{"compound": "In3La3TlGa2", "space_group": "P-6", "method": "PBE", "computed E_gap [eV]": 0.00}